Relaxed structures from a DFT study of an In vacancy near the interface of Al2O3 on In-terminated InP(001)

They can include metastable forms and reference structures, such as a clean host or a free molecule. Learned potentials proposed many of the starting structures, and made any amorphous part.

A periodic cell (Al116H4In111O196P96, charge +3), relaxed in HSE06:
523
Lattice="11.8136 11.8136 0 -11.8136 11.8136 0 0.3338 0.4991 31.6408" pbc="T T T"
In -5.387 5.708 0.021
O -3.946 10.822 0.114
O 7.888 10.831 0.108
In -11.306 11.948 0.078
In 0.512 11.934 0.069
In -2.844 14.882 0.148
In -2.837 3.068 0.164
In 2.744 3.33 0.238
In -0.312 6.3 0.174
In 2.74 15.138 0.227
In -0.333 18.135 0.169
In -5.745 11.84 0.445
In 6.078 11.835 0.44
In -2.898 9.217 0.898
In 8.925 9.229 0.911
In -8.889 9.091 0.985
In 2.937 9.08 0.963
P 4.524 4.748 1.565
P 4.516 16.552 1.566
P -1.522 4.649 1.706
P -4.395 13.584 1.705
P 7.419 13.581 1.71
P -1.525 16.464 1.692
P 1.548 1.711 1.823
P 1.369 7.414 1.845
P -4.496 7.475 1.776
P 7.322 7.477 1.767
P 1.546 13.519 1.812
P 1.358 19.228 1.847
P -1.176 10.763 1.854
P 10.644 10.769 1.872
P -7.269 10.623 2.046
P 4.547 10.618 2.032
In -5.906 15.08 3.143
In 5.903 15.078 3.144
In 0.011 3.193 3.183
In 3.069 6.074 3.215
In -2.84 12.115 3.194
In 8.973 12.117 3.206
In 0.013 15.007 3.169
In -2.959 17.901 3.25
In 3.065 17.885 3.212
In -2.962 6.089 3.255
In 0.05 9.108 3.303
In 0.053 20.92 3.32
In -5.836 8.98 3.363
In 5.981 8.981 3.355
In -8.835 12.137 3.384
In 2.98 12.137 3.368
P -4.426 4.634 4.74
P 1.552 4.619 4.683
P -1.446 7.582 4.71
P -4.306 10.563 4.677
P 7.505 10.562 4.682
P -7.265 13.584 4.742
P -1.435 13.582 4.738
P 4.54 13.583 4.736
P -4.418 16.446 4.741
P 1.55 16.429 4.678
P -1.444 19.388 4.719
P -1.437 1.769 4.754
P -7.387 7.575 4.783
P 4.434 7.578 4.782
P -10.253 10.553 4.803
P 1.557 10.558 4.782
In 0.077 6.123 6.143
In 0.036 0.245 6.189
In -2.925 3.2 6.219
In 3.013 3.182 6.199
In -5.863 6.12 6.219
In 5.959 6.121 6.214
In -2.88 9.087 6.187
In 3.012 9.097 6.247
In 8.938 9.087 6.187
In -5.8 12.031 6.158
In 6.007 12.04 6.151
In 0.039 12.063 6.175
In -2.911 15.009 6.216
In 3.011 14.997 6.2
In 0.09 17.931 6.153
In -8.799 9.083 6.27
P 1.541 1.701 7.678
P 4.487 4.645 7.693
P -1.407 4.676 7.663
P -4.373 7.623 7.669
P 1.517 7.603 7.678
P 7.45 7.617 7.672
P -7.278 10.572 7.681
P -1.414 10.569 7.67
P 4.517 10.588 7.669
P 10.394 10.564 7.685
P -4.351 13.495 7.694
P 1.535 13.515 7.673
P 7.439 13.506 7.696
P -1.389 16.471 7.668
P 4.478 16.46 7.697
P 1.528 19.393 7.705
In 0.052 3.181 9.122
In 3 6.124 9.114
In -2.884 6.152 9.12
In 0.048 9.091 9.133
In 5.984 9.107 9.122
In -8.789 12.028 9.124
In 3.017 12.044 9.13
In -5.83 14.985 9.132
In -2.853 17.963 9.112
In 0.053 20.895 9.142
In -5.829 9.087 9.164
In -2.869 12.029 9.165
In 8.925 12.04 9.153
In 0.07 14.988 9.15
In 5.964 14.995 9.152
In 3.016 17.92 9.17
P -1.404 1.709 10.629
P -4.351 4.673 10.609
P 1.52 4.679 10.62
P -7.299 7.577 10.629
P -1.422 7.622 10.635
P 4.504 7.59 10.582
P -10.279 10.563 10.614
P 1.518 10.578 10.618
P 7.436 10.565 10.644
P -7.298 13.498 10.612
P 4.466 13.531 10.635
P -4.315 16.467 10.592
P -4.334 10.547 10.654
P -1.377 13.496 10.655
P 1.541 16.446 10.664
P -1.395 19.402 10.651
In 3 3.155 12.001
In 6.034 6.155 12.008
In 2.992 9.045 11.984
In 2.989 20.85 12.036
In -2.872 3.213 12.07
In -5.799 6.133 12.115
In 0.018 6.126 12.089
In -2.881 9.07 12.144
In 8.942 9.088 12.068
In 11.879 12.035 12.09
In -5.801 12.051 12.089
In 5.981 12.103 12.072
In -2.84 15.013 12.079
In 2.994 14.964 12.147
In 0.098 17.938 12.136
In 0.079 12.028 12.164
P -7.323 10.513 13.453
P 4.415 10.542 13.467
P -7.214 16.416 13.47
P 1.524 1.771 13.558
P -1.418 4.663 13.632
P -4.31 7.568 13.645
P 7.484 7.555 13.607
P 1.482 7.694 13.583
P -1.406 10.539 13.645
P 10.372 10.568 13.57
P -4.305 13.555 13.564
P 7.472 13.576 13.559
P -1.369 16.44 13.622
P 4.521 16.446 13.568
P 1.541 19.446 13.623
P 1.543 13.492 13.699
In 2.806 5.872 14.583
In 6.262 9.447 14.696
In -8.788 12.004 14.85
In -5.808 9.153 14.964
In 8.959 12.12 15.021
In -5.874 14.907 15.042
In 3.067 17.935 15.006
In -0.052 3.104 15.098
In 3.02 11.918 15.083
In -2.888 12.056 15.075
In 5.966 14.986 15.069
In -2.73 17.981 15.109
In -0.063 20.842 15.074
In -2.822 6.126 15.2
In -0.092 8.999 15.208
In 0.03 14.97 15.183
P 1.384 22.576 16.347
P 1.827 4.466 16.401
P -7.067 13.117 16.393
P -4.493 10.707 16.489
P 7.325 10.792 16.477
P 4.713 13.217 16.459
P -4.248 16.326 16.506
P 1.7 16.411 16.539
P 4.596 19.419 16.457
P 7.441 16.396 16.633
P 1.45 10.537 16.654
P -1.375 13.405 16.677
P 10.392 13.459 16.671
P -1.255 19.277 16.721
P -1.26 7.404 16.799
In 2.95 20.982 17.432
In 8.886 9.125 17.462
In -2.969 9.051 17.595
In -8.64 14.462 17.664
In 3.065 14.592 17.669
P 2.769 9.141 17.828
In -5.504 6.42 17.951
In 0.324 0.428 18.183
In -2.936 14.705 18.175
In 8.823 14.82 18.173
In -4.816 17.971 18.209
In 0.276 12.202 18.276
In 1.499 5.842 18.388
O 1.572 8.074 18.386
O 1.513 19.756 18.353
O 7.29 8.1 18.523
In -5.718 12.056 18.483
In 6.059 12.187 18.488
O -4.533 8.075 18.63
In 1.239 17.763 18.6
O 1.483 2.072 18.754
O 1.487 13.793 18.833
O 3.01 10.048 19.082
O -7.412 15.179 19.146
O -4.066 13.197 19.171
O 7.773 13.218 19.151
O 4.351 15.135 19.185
H -2.225 4.028 19.325
O -9.191 10.174 19.29
O 8.677 10.198 19.3
H -2.417 15.898 19.315
O -3.312 10.243 19.385
O 3.273 6.032 19.648
O -7.518 12.525 19.726
O 3.169 17.763 19.736
O -6.248 10.252 19.788
O 5.752 10.313 19.826
O 4.305 12.493 19.756
Al 1.292 20.777 19.762
O 0.716 4.648 19.907
Al 0.79 8.439 19.943
Al -4.76 9.271 19.926
Al 7.203 9.29 19.887
O 5.896 17.685 19.947
Al 4.551 4.845 20.008
O -0.727 9.249 19.973
O 0.669 16.347 20.01
Al 4.479 16.626 20.039
O -5.789 17.656 19.983
O -0.395 21.162 19.999
O 11.518 11.816 20.094
Al 1.093 2.924 20.242
O -0.341 11.691 20.174
Al 10.11 10.652 20.323
Al 4.077 10.831 20.308
Al -7.905 10.875 20.31
Al 1.092 14.664 20.312
Al -1.877 10.692 20.368
O 0.055 18.803 20.739
O -0.027 7.083 20.779
Al 4.351 14.032 20.779
Al -7.457 14.061 20.759
O -0.439 2.513 20.994
O 2.218 8.375 21.001
Al -3.923 13.245 20.988
Al 7.932 13.242 20.969
O -0.474 14.237 21.003
O -5.61 14.044 21.124
O 6.215 14.007 21.117
O 2.307 20.191 21.105
O 2.562 2.947 21.213
Al 3.045 6.863 21.204
O 7.178 8.209 21.332
O 9.5 12.273 21.329
O 2.563 14.692 21.29
Al 2.975 18.62 21.258
Al 0.389 5.525 21.407
O -4.777 8.236 21.409
O -2.369 12.28 21.35
Al -5.708 6.697 21.545
Al 0.378 17.297 21.467
Al -0.835 20.156 21.52
Al 6.191 6.734 21.574
Al -1.074 8.415 21.627
O 4.683 15.82 21.608
O -7.139 15.872 21.583
O -2.262 21.358 21.592
O -2.423 9.644 21.715
O -3.334 14.878 21.722
O 8.488 14.885 21.7
Al 11.328 12.642 21.809
O 3.148 10.643 21.896
Al -0.52 12.594 21.852
O -8.671 10.688 21.982
Al -1.606 3.282 22.131
O 2.07 5.663 22.103
O 4.522 6.929 22.085
O -4.6 11.963 22.143
O 7.276 11.967 22.14
Al 6.656 15.478 22.141
Al -1.606 15.047 22.151
Al -5.133 15.485 22.162
O 2.048 17.425 22.215
O 4.461 18.668 22.161
O 4.261 12.936 22.345
O -7.589 13.01 22.338
O -0.979 4.942 22.359
O -0.977 16.684 22.42
O -10.615 12.756 22.542
O 6.852 17.25 22.546
Al 3.011 4.083 22.595
O 0.258 9.124 22.617
Al 2.091 9.293 22.558
O 1.184 12.679 22.556
Al 3.006 15.854 22.649
O -4.941 17.25 22.562
O -1.968 19.199 22.622
Al 2.141 21.102 22.639
O -2.111 7.407 22.651
Al -3.527 8.601 22.746
Al -3.347 20.387 22.671
O 0.33 20.912 22.682
Al 5.926 12.862 22.841
Al -5.933 12.876 22.856
Al -2.951 11.49 23.031
Al 8.923 11.53 23.014
Al 2.815 12.116 22.976
Al -9.012 12.157 23.003
O -1.058 11.456 23.235
O 10.816 11.482 23.207
O -0.889 2.323 23.434
O -0.893 14.067 23.439
O -5.389 14.481 23.593
O 6.451 14.473 23.577
O 1.542 3.755 23.742
Al -1.675 6.041 23.664
O 2.807 8.083 23.691
Al -1.641 17.843 23.673
O 8.513 9.985 23.841
O 1.541 15.502 23.794
O 2.837 19.909 23.786
O 4.087 4.754 23.883
O -3.408 9.994 23.928
O 4.089 16.529 23.91
Al 0.976 2.06 23.96
Al 3.749 6.557 24.039
O 7.569 7.713 23.986
Al -0.087 10.25 23.99
Al 0.986 13.812 23.976
Al 3.735 18.344 24.033
Al -0.071 22.059 23.988
O -4.314 7.703 24.075
O 1.755 10.322 24.169
O -3.073 12.923 24.155
O 8.777 12.939 24.152
O 1.768 22.164 24.241
Al -4.7 6.01 24.269
Al -4.664 17.851 24.273
O -2.976 5.194 24.444
O 2.74 13.015 24.532
O -9.082 13.065 24.543
O -2.962 17.019 24.462
O -0.178 6.373 24.568
O -5.746 12.239 24.603
O 6.114 12.236 24.595
O -0.156 18.159 24.599
O 5.278 6.889 24.827
Al -4.564 13.539 24.827
Al 7.277 13.548 24.813
Al 1.103 5.123 24.87
Al 1.107 16.896 24.889
O 5.246 18.64 24.885
Al -1.605 13.437 25.113
Al 10.222 13.475 25.116
Al 2.35 8.946 25.187
Al 8.135 8.968 25.278
Al 2.353 20.785 25.255
O 0.194 1.447 25.412
O 2.534 5.991 25.365
Al -3.725 8.95 25.35
O -0.87 9.569 25.402
O 0.183 13.204 25.415
Al -6.828 16.296 25.382
Al 4.971 16.331 25.421
O -5.106 16.571 25.412
O 6.705 16.554 25.429
O 2.54 17.751 25.398
O -0.856 21.387 25.407
O -5.522 9.563 25.633
O 6.332 9.578 25.577
O -2.414 19.406 25.738
O -2.424 7.589 25.759
Al -3.368 4.139 25.915
Al -0.512 7.779 25.878
Al -3.365 15.945 25.908
Al -0.497 19.584 25.877
O -1.657 3.349 25.974
O -1.667 15.129 25.97
Al -6.462 8.15 26.087
Al 5.375 8.185 26.053
Al -5.799 11.239 26.085
Al 6.048 11.246 26.076
Al -8.186 13.19 26.079
Al 3.636 13.186 26.071
O -7.249 14.739 26.134
O 4.553 14.749 26.15
O 7.781 14.315 26.249
O 1.197 8.321 26.331
O 3.68 8.75 26.292
O -4.056 14.318 26.254
O 0.994 4.295 26.439
O 1.195 20.127 26.377
O 3.675 20.555 26.367
O -2.154 12.276 26.496
O 9.685 12.295 26.494
O 0.977 16.085 26.468
O 4.53 11.807 26.744
O -7.31 11.805 26.76
O -3.269 9.718 26.928
O 8.558 9.735 26.879
Al -1.6 10.524 26.901
Al 10.231 10.532 26.885
Al 0.694 0.988 27.002
O 4.446 5.304 26.967
Al 0.693 12.786 27.011
O 4.443 17.117 27.024
Al 2.574 5.089 27.144
Al -0.446 3.608 27.246
O -0.757 6.545 27.196
O 6.543 7.445 27.213
O 0.188 11.172 27.241
Al 2.562 16.885 27.165
O -0.766 18.357 27.199
Al -2.53 18.467 27.23
O 0.206 22.998 27.237
Al -2.525 6.649 27.252
O -5.284 7.439 27.258
O 2.338 13.233 27.308
O -9.479 13.254 27.316
Al -0.469 15.403 27.256
O -3.213 5.057 27.449
O -4.938 12.098 27.417
O 6.896 12.099 27.419
O -3.209 16.869 27.44
Al -3.444 13.107 27.61
Al 8.387 13.113 27.607
Al 2.56 8.099 27.703
Al 2.551 19.895 27.753
Al 4.761 15.444 27.914
Al -7.05 15.452 27.892
O -0.323 2.012 28.044
O -0.333 13.806 28.048
O 1.892 6.444 28.084
O 1.881 18.236 28.114
Al 5.528 6.323 28.228
Al 7.641 8.877 28.24
Al -4.178 8.851 28.29
Al 5.517 18.127 28.278
O 3.027 3.799 28.357
O -1.03 9.416 28.417
O 3.019 15.589 28.374
O -1.033 21.255 28.417
O 4.136 7.556 28.46
Al 5.353 12.166 28.547
O 4.123 19.354 28.527
Al 0.245 6.149 28.558
O 6.061 9.675 28.59
Al -6.471 12.179 28.557
O -6.978 13.893 28.638
O 4.841 13.879 28.645
O -5.697 16.441 28.611
O 6.117 16.43 28.646
Al 0.226 17.947 28.563
O -3.002 19.304 28.649
O -2.995 7.471 28.68
O -5.737 9.669 28.66
O -0.154 4.445 28.817
O 1.97 9.527 28.815
Al 0.374 10.366 28.772
O -3.291 14.501 28.757
O 8.533 14.504 28.76
O -0.184 16.244 28.828
O 1.964 21.344 28.846
Al 0.377 22.196 28.773
Al -8.793 13.738 28.948
Al 3.021 13.72 28.944
Al -3.972 16.074 28.91
Al 7.845 16.073 28.924
O -2.641 12.133 29.048
O 9.19 12.144 29.046
O -8.163 11.95 29.344
O 3.656 11.935 29.329
Al -1.187 13.036 29.432
Al 10.636 13.058 29.428
Al 5.142 8.545 29.529
Al -6.677 8.54 29.575
Al -1.815 8.398 29.689
O 8.448 9.556 29.744
Al -1.828 20.225 29.67
O -0.348 7.118 29.818
O -3.344 9.544 29.778
O -0.373 18.928 29.813
O -5.746 7.072 29.947
O 6.06 7.074 29.91
Al 2.993 10.488 29.944
O -0.051 11.708 29.9
O -0.04 23.544 29.9
Al -8.823 10.501 29.965
Al -3.805 11.205 30
Al 8.026 11.218 29.995
O -5.399 12.035 30.034
O 6.42 12.018 30.03
O 1.703 2.162 30.148
O 1.694 13.949 30.14
Al 0.544 3.509 30.186
Al 0.538 15.303 30.183
O -3.73 4.828 30.635
O -3.74 16.645 30.62
O -0.935 2.513 30.727
O 4.134 9.347 30.676
O -7.685 9.362 30.706
O -0.943 14.307 30.728
H -7.57 14.88 30.837
H 4.244 14.86 30.842
O 1.264 4.749 31.208
O 1.261 16.542 31.202
O -1.45 8.434 31.439
O -9.722 10.836 31.429
O 2.092 10.817 31.408
O -1.459 20.273 31.421
In -5.06 18.034 31.635
